Formula, System, Functional, Remark, Result
a 5-layer stack of BN in Ab Ba Cb Ba Ab stacking, "sites lettered from the bottom, anions in capitals", r2SCAN+rVV10, -, interlayer spacing between layers 1 and 2 from the bottom (nearest atomic planes) 3.289 angstrom; interlayer spacing between layers 2 and 3 from the bottom (nearest atomic planes) 3.262 angstrom; interlayer spacing between layers 3 and 4 from the bottom (nearest atomic planes) 3.262 angstrom; interlayer spacing between layers 4 and 5 from the bottom (nearest atomic planes) 3.289 angstrom
a 5-layer stack of MoS2 in AbA CaC AbA BaB AcA stacking, "sites lettered from the bottom, anions in capitals", optB86b-vdW, not checked against measurements, interlayer spacing between layers 1 and 2 from the bottom (nearest atomic planes) 3.038 angstrom; interlayer spacing between layers 2 and 3 from the bottom (nearest atomic planes) 3.036 angstrom; interlayer spacing between layers 3 and 4 from the bottom (nearest atomic planes) 3.059 angstrom; interlayer spacing between layers 4 and 5 from the bottom (nearest atomic planes) 3.038 angstrom
4-layer stack of H-MoTe2 in AbA BaB AcA CaC stacking, "atomic planes listed from the bottom, A/B/C for anions and a/b/c for cations", rev-vdW-DF2, not checked against measurements, interlayer spacing between layers 1 and 2 from the bottom (nearest atomic planes) 3.405 angstrom; interlayer spacing between layers 2 and 3 from the bottom (nearest atomic planes) 3.448 angstrom; interlayer spacing between layers 3 and 4 from the bottom (nearest atomic planes) 3.403 angstrom
a 4-layer stack of WSe2 in AbA BcB CbC AcA stacking, "sites lettered from the bottom, anions in capitals", rev-vdW-DF2, not checked against measurements, interlayer spacing between layers 1 and 2 from the bottom (nearest atomic planes) 3.183 angstrom; interlayer spacing between layers 2 and 3 from the bottom (nearest atomic planes) 3.175 angstrom; interlayer spacing between layers 3 and 4 from the bottom (nearest atomic planes) 3.183 angstrom
"a stack of WS2, MoS2 and WS2 (bottom to top) in AbA BcB CbC stacking", "sites lettered from the bottom, anions in capitals, strained to a common lattice", DFT-LDA, not checked against measurements, interlayer spacing between layers 1 and 2 from the bottom (nearest atomic planes) 2.909 angstrom; interlayer spacing between layers 2 and 3 from the bottom (nearest atomic planes) 2.935 angstrom
"a stack of MoSe2, WSe2 and WSe2 (bottom to top) in AbA BaB AbA stacking", "sites lettered from the bottom, anions in capitals, strained to a common lattice", DFT-LDA, not checked against measurements, interlayer spacing between layers 1 and 2 from the bottom (nearest atomic planes) 3.059 angstrom; interlayer spacing between layers 2 and 3 from the bottom (nearest atomic planes) 3.069 angstrom
3-layer stack of GaS in AbbA CaaC AbbA stacking, "atomic planes listed from the bottom, A/B/C for anions and a/b/c for cations", rev-vdW-DF2, not checked against measurements, interlayer spacing between layers 1 and 2 from the bottom (nearest atomic planes) 3.130 angstrom; interlayer spacing between layers 2 and 3 from the bottom (nearest atomic planes) 3.130 angstrom
5-layer stack of WS2 in AbA BcB CaC AcA CaC stacking, "atomic planes listed from the bottom, A/B/C for anions and a/b/c for cations", r2SCAN+rVV10, -, interlayer spacing between layers 1 and 2 from the bottom (nearest atomic planes) 3.127 angstrom; interlayer spacing between layers 2 and 3 from the bottom (nearest atomic planes) 3.117 angstrom; interlayer spacing between layers 3 and 4 from the bottom (nearest atomic planes) 3.125 angstrom; interlayer spacing between layers 4 and 5 from the bottom (nearest atomic planes) 3.134 angstrom
4-layer stack of InSe in AbbA BccB CbbC BccB stacking, "atomic planes listed from the bottom, A/B/C for anions and a/b/c for cations", rev-vdW-DF2, not checked against measurements, interlayer spacing between layers 1 and 2 from the bottom (nearest atomic planes) 3.007 angstrom; interlayer spacing between layers 2 and 3 from the bottom (nearest atomic planes) 3.073 angstrom; interlayer spacing between layers 3 and 4 from the bottom (nearest atomic planes) 3.078 angstrom
"van der Waals stack of 4 MoSe2 layers ordered AbA, BcB, CaC, AbA from the bottom up", "atomic planes listed from the bottom, A/B/C for anions and a/b/c for cations", r2SCAN+rVV10, -, interlayer spacing between layers 1 and 2 from the bottom (nearest atomic planes) 3.251 angstrom; interlayer spacing between layers 2 and 3 from the bottom (nearest atomic planes) 3.244 angstrom; interlayer spacing between layers 3 and 4 from the bottom (nearest atomic planes) 3.252 angstrom
"stack of α-In2Se3-type In2S3 (fourfold side down), α-In2Se3-type In2S3 (fourfold side down) and α-In2Se3-type In2S3 (fourfold side up) (bottom to top) in AbBcA BaAcB AcBbA stacking", "atomic planes listed from the bottom, A/B/C for anions and a/b/c for cations", DFT-LDA, "not checked against measurements; rough, as the gap is nearly or fully closed", interlayer spacing between layers 1 and 2 from the bottom (nearest atomic planes) 2.803 angstrom; interlayer spacing between layers 2 and 3 from the bottom (nearest atomic planes) 2.665 angstrom